## Fe1 Ge2 (space group P4_2/mnm)
SevenNet-l3i5 (machine-learned potential) results
ΔEf: -0.02 eV atom⁻¹